We ran LAK on r2SCAN geometries on a Zn atom (with a share of the trapped electrons; neighbours O at 1.92, 1.99 and 2.00 Å; nearest metal Zn at 2.55 Å; 1.64 Å from the defect) at an O vacancy (charge 0; the missing O was bonded to 1 Ga and 3 Zn; nearest metals Zn at 1.6 Å, Zn at 1.6 Å, Zn at 1.9 Å, Ga at 2.2 Å and Ga at 3.2 Å) in amorphous ternary oxide containing gallium and zinc in a mole ratio of 1 to 1 (remark: such values missed their lab check; a learned potential made the glass) and found that its ⁶⁷Zn C_Q is -14.8 MHz and its asymmetry parameter of the nuclear quadrupole interaction is 0.43.
We ran HSE06 on r2SCAN geometries on a Zn atom (bonded to 5 O; to 4 O without the defect; 3.57 Å from the defect) at an O vacancy (charge +2; the missing O was bonded to 1 Ga and 2 Zn; nearest metals Ga at 1.8 Å, Zn at 2.1 Å, Zn at 2.5 Å, Zn at 3.2 Å and Zn at 3.6 Å) in amorphous ternary oxide containing gallium and zinc in a mole ratio of 1 to 5 (remark: such values missed their lab check; a learned potential made the glass) and found that its ⁶⁷Zn C_Q is -24.5 MHz.
We ran HSE06 on r2SCAN geometries on a Zn atom (bonded to 4 O; 2.53 Å from the defect) at interstitial H (charge +1; as a hydroxyl; nearest metals Zn at 2.3 Å, Zn at 2.4 Å, Ga at 2.5 Å, Zn at 2.5 Å and Zn at 2.5 Å) in amorphous ternary oxide containing gallium and zinc in a mole ratio of 1 to 2 (remark: such values missed their lab check; a learned potential made the glass) and found that its ⁶⁷Zn C_Q is 24.1 MHz.
When a Zn atom (bonded to 4 O; 2.13 Å from the defect) at an O vacancy (charge +2; the missing O was bonded to 5 Zn; nearest metals Zn at 2.0 Å, Zn at 2.1 Å, Zn at 2.1 Å, Zn at 2.5 Å and Zn at 2.5 Å) in amorphous ternary oxide containing indium and zinc in a mole ratio of 1 to 2 is calculated with r2SCAN (remark: such values missed their lab check; a learned potential made the glass; includes a lasting rearrangement of the glass), the ⁶⁷Zn C_Q is 29.0 MHz and the asymmetry parameter of the nuclear quadrupole interaction is 0.50.